Calculated properties

SCAN+rVV10 run on cubic SiSn (I2_13) (remark: doubtful: it includes the strain energy of another functional's geometry) finished: formation energy per atom = 0.38 eV/atom
r2SCAN run on rhombohedral HfSrSb2 (R-3m) finished: formation energy per atom = -0.92 eV/atom
r2SCAN+SOC run on tetragonal Zn4CuIr3 (I4/mmm) (remark: doubtful: it includes the strain energy of another functional's geometry) finished: formation energy per atom = -0.19 eV/atom
PBEsol run on tetragonal Mn2HoSi2 (I4/mmm) finished: formation energy per atom = -0.64 eV/atom
HSE06 run on monoclinic WSrBa2O6 (C2/m) finished: formation energy per atom = -2.78 eV/atom
SG4 run on trigonal Cu2LaSrSb2 (P-3m1) (remark: doubtful: it includes the strain energy of another functional's geometry) finished: formation energy per atom = -0.75 eV/atom
r2SCAN run on tetragonal GaAuMg6 (I4/mmm) finished: formation energy per atom = -0.18 eV/atom
HSE06 run on tetragonal Al3CuCo2 (P4/mmm) (remark: doubtful: it includes the strain energy of another functional's geometry) finished: formation energy per atom = -0.36 eV/atom
r2SCAN run on Sc5SbP3Se (Cm) finished: formation energy per atom = -1.61 eV/atom
optB86b-vdW run on orthorhombic Ti3HfN (Amm2) (remark: doubtful: it includes the strain energy of another functional's geometry) finished: formation energy per atom = -0.80 eV/atom
vdW-DF2 run on orthorhombic Nb2TaTi3GeSi2 (Amm2) finished: formation energy per atom = -0.40 eV/atom
PET-OMAD-S (machine-learned potential) run on tetragonal InK3Br4 (I4/mmm) finished: formation energy per atom = -1.55 eV/atom
HSE06 run on Mg2Zn2S3Te (Cm) finished: formation energy per atom = -1.09 eV/atom
PBEsol run on ScAsTe (P4/nmm) finished: formation energy per atom = -1.04 eV/atom
PBEsol run on orthorhombic Bi2S2Se (Immm) finished: formation energy per atom = -0.33 eV/atom
MS0 run on alpha-calcium pentafluoroaluminate (remark: doubtful: it includes the strain energy of another functional's geometry) finished: formation energy per atom = -3.80 eV/atom